Computed values

Q: What does r²SCAN give for Sc4Pt2Zn5 (space group P2/m, #10)?
A: The states at the Fermi level per eV per atom of its element (Sc 3d) is 0.87, the states at the Fermi level per eV per atom of its element (Pt 5d) is 0.12 and the states at the Fermi level per eV per atom of its element (Zn 3d) is 0.008.

Q: What does r²SCAN give for Mn3Sn2 (space group Pnma)?
A: The shear modulus is 53.7 GPa, the Young's modulus is 129 GPa, the Poisson ratio is 0.20, the density is 7.24 g/cm³, the hydrostatic bulk modulus is 70.4 GPa and the universal anisotropy index is 0.09.

Task: estimate the r²SCAN result for HfP2O7 (space group P-1).
Answer: mean electron mass 1.90 electron masses

Q: What does r²SCAN+U give for CuNiTeO6 (space group P42nm, #102)?
A: The shear modulus is 85.2 GPa, the Young's modulus is 222 GPa, the Poisson ratio is 0.30, the density is 6.27 g/cm³, the hydrostatic bulk modulus is 186 GPa and the universal anisotropy index is 1.8.